DFT results

crystal; space group; system; functional; result
NbRuO₄; R3̄m; -; vdW-DF-C09; near-Fermi-level density of states (DOS, window half-width ≈ 0.4 eV) 0.752 states/eV per atom
Au₂YMg; P6₃/mmc; Cd replacing Mg, site fraction 1/8; PBEsol; near-Fermi-level density of states (DOS, window half-width ≈ 0.4 eV) 0.528 states/eV per atom
Cu₃Co₃Ti₂; Fmmm; -; MACE-MPA-0 (machine-learned potential); ΘD (elastic) 453.4 K
TaMo4Si3; C2/c; neutral Mo-on-Ta antisite, 32-atom cell, from the pure elements; r2SCAN; defect formation energy 0.0 eV